## rutile (titanium dioxide), Al_Ti–H_i center, charge -1, spin 1/2, about C1 symmetry, nucleus: Ti with 6 O at 1.97 to 2.04 Å, with the most spin
PBEsol on HSE06 geometries results
remark: not checked against measurements
⁴⁷Ti quadrupolar coupling constant: 6.41 MHz